DFT results

Formula; Space group; Case; Theory; Result
CaCo2Pb2; #139; -; HSE06; E_form 0.36 eV atom⁻¹
PtS2Se2Ta; #10; at 2 GPa; r2SCAN+D3(BJ); "unit-cell parameter a 5.599 angstrom; b lattice parameter 3.555 angstrom; cell parameter along the c axis 6.052 angstrom; ρ_calc 8.244 g/cm³; nearest-neighbor distance averaged over all atoms 2.461 angstrom; minimum first-shell distance around Se 2.555 angstrom"